Simulation summary

crystal & space group & system & functional & remark & result \\
\hline
Nb₅Te₄ & I4/m & N_{Te} center, sublattice concentration 1/12 & OFR2 & - & density of states N(E) averaged over approximately E_F ± 0.4 eV 0.584 states/eV per atom \\
Al₂Y₃ & P4/mbm & neutral Al_{Y} center (6-fold site), supercell size: 30 atoms & rev-vdW-DF2 & - & density of states N(E) averaged over approximately E_F ± 0.4 eV 1.171 states/eV per atom \\
Al₃Ag₂Co₃ & C2 & - & GGA-PBEsol & - & density of states N(E) averaged over approximately E_F ± 0.4 eV 0.883 states/eV per atom; spin polarization P close to the Fermi level -53.05 %; largest atomic spin magnetic moment 1.257 Bohr magnetons \\
IrTaSi & Pnma & neutral Ta_{Ir} center, supercell size: 24 atoms & TASK & - & density of states N(E) averaged over approximately E_F ± 0.4 eV 0.341 states/eV per atom \\
Zn₁₂Ag₃Ti & P4/mmm & - & r²SCAN & - & density of states N(E) averaged over approximately E_F ± 0.4 eV 0.275 states/eV per atom \\
CeCo4B4-type Rh₄YB₄ & - & Ag_{Rh} center, 6.25% Ag doping & GGA-PBEsol & - & density of states N(E) averaged over approximately E_F ± 0.4 eV 0.388 states/eV per atom \\
PdZn8 & I4/mmm & Ag substituting for Zn (next to 2 Pd and 10 Zn), 1 in 24 & r²SCAN & - & density of states N(E) averaged over approximately E_F ± 0.4 eV 0.228 states/eV per atom \\
Fe3Al2Ge & P63/mmc & Cu substituting for Fe, 1 in 18 & r²SCAN+rVV10 & - & density of states N(E) averaged over approximately E_F ± 0.4 eV 0.476 states/eV per atom; spin polarization P close to the Fermi level -16.91 %; cell spin magnetic moment 32.02 Bohr magnetons; largest atomic spin magnetic moment 2.187 Bohr magnetons \\
In5N3P2 & Cm & Hg substituting for In (site 3 of 5), 1 in 15 & AM05 & - & density of states N(E) averaged over approximately E_F ± 0.4 eV 0.128 states/eV per atom \\
BiInNi₂ & P-6m2 & Sb_{Bi} center (site 1 of 2), sublattice concentration 1/9 & r²SCAN+SOC & - & density of states N(E) averaged over approximately E_F ± 0.4 eV 0.593 states/eV per atom \\
yttrium iridate & Fd-3m & - & optB88-vdW & - & density of states N(E) averaged over approximately E_F ± 0.4 eV 0.436 states/eV per atom \\
Cu₄Pt₃ & R3 & - & rev-vdW-DF2 & - & density of states N(E) averaged over approximately E_F ± 0.4 eV 0.740 states/eV per atom \\
Sc3As2Se & C2/m & Ge substituting for As, 1 in 10 & HSE & - & density of states N(E) averaged over approximately E_F ± 0.4 eV 0.225 states/eV per atom \\
VZrNb₂B₃ & Cm & - & optB88-vdW & - & density of states N(E) averaged over approximately E_F ± 0.4 eV 0.533 states/eV per atom; excess enthalpy over a mechanical mixture of C2/m Nb₂V₂B₃ and C2/m Nb₂Zr₂B₃ 43.81 meV atom⁻¹ \\
RhMg₂ & I4/mmm & neutral V_{Rh} center, supercell size: 27 atoms & HSEsol & - & density of states N(E) averaged over approximately E_F ± 0.4 eV 0.265 states/eV per atom \\
GaB₂As₂Sb & Cm & neutral Fᵢ center, supercell size: 30 atoms & LDA & - & density of states N(E) averaged over approximately E_F ± 0.4 eV 0.092 states/eV per atom \\
PdSe2 & Pa-3 & - & MVS & - & density of states N(E) averaged over approximately E_F ± 0.4 eV 0.573 states/eV per atom \\
MoTa₃C₂ & P3m1 & - & AM05 & - & density of states N(E) averaged over approximately E_F ± 0.4 eV 0.341 states/eV per atom \\
Cu6InGa & P-6m2 & - & HISS & - & density of states N(E) averaged over approximately E_F ± 0.4 eV 0.236 states/eV per atom \\
IrRh₃Ge₄ & Pm & - & vdW-DF-cx & - & density of states N(E) averaged over approximately E_F ± 0.4 eV 0.476 states/eV per atom \\
ordered SrGa₁.₅Al₀.₅ & P-6m2 & - & rMGGAC & - & density of states N(E) averaged over approximately E_F ± 0.4 eV 0.400 states/eV per atom \\
NiV₃Ta₂ & R-3m & Nb_{Ta} center, sublattice concentration 1/8 & r²SCAN & - & density of states N(E) averaged over approximately E_F ± 0.4 eV 1.069 states/eV per atom \\
Mg2Ta2Ir3 & R-3m & Ag substituting for Ir (11-fold site), 1 in 12 & HSE & - & density of states N(E) averaged over approximately E_F ± 0.4 eV 0.237 states/eV per atom \\
Pt₃Ti₅ & P6₃/mcm & neutral Pt_{Ti} center (15-fold site), supercell size: 32 atoms & rVV10 & - & density of states N(E) averaged over approximately E_F ± 0.4 eV 1.175 states/eV per atom \\
Ga₆Pu & P4/nbm & Al_{Ga} center (5-fold site), sublattice concentration 1/24 & r²SCAN & not the ground state & density of states N(E) averaged over approximately E_F ± 0.4 eV 0.586 states/eV per atom; spin polarization P close to the Fermi level 55.43 %; cell spin magnetic moment 22.12 Bohr magnetons; largest atomic spin magnetic moment 5.080 Bohr magnetons \\
ScBaO₃ & Pm-3m & Bi_{Sc} center, sublattice concentration 1/8 & TM & - & density of states N(E) averaged over approximately E_F ± 0.4 eV 0.864 states/eV per atom \\
Al₄NiCo₂Ru & P4/mmm & neutral Nᵢ center, supercell size: 32 atoms & r²SCAN & - & density of states N(E) averaged over approximately E_F ± 0.4 eV 0.396 states/eV per atom \\
PrBi2O4I & P4/mmm & neutral Bi-on-I antisite, 32-atom cell & PBEsol+SOC & - & density of states N(E) averaged over approximately E_F ± 0.4 eV 0.795 states/eV per atom; cell spin magnetic moment 6.334 Bohr magnetons; largest atomic spin magnetic moment 1.593 Bohr magnetons; largest magnitude of the atomic orbital moment μ_L 1.393 Bohr magnetons \\
In₂Pt₄HfSc & P-6m2 & Ti_{Hf} center, sublattice concentration 1/4 & HSE & - & density of states N(E) averaged over approximately E_F ± 0.4 eV 0.445 states/eV per atom \\
Ti₂SiAs₃ & P-4m2 & Hf_{Ti} center, sublattice concentration 1/8 & r²SCAN & - & density of states N(E) averaged over approximately E_F ± 0.4 eV 0.311 states/eV per atom \\
Pd₉VTa₂ & P4/mmm & neutral Vac_{Pd} center (site 2 of 4), supercell size: 24 atoms & GGA-PBEsol & not the ground state & density of states N(E) averaged over approximately E_F ± 0.4 eV 0.873 states/eV per atom; spin polarization P close to the Fermi level 49.82 %; cell spin magnetic moment 5.53 Bohr magnetons; largest atomic spin magnetic moment 2.178 Bohr magnetons \\
Ga₂Zr₂Hf & P4/mbm & Sn_{Ga} center, sublattice concentration 1/12 & HSE12s & - & density of states N(E) averaged over approximately E_F ± 0.4 eV 0.832 states/eV per atom \\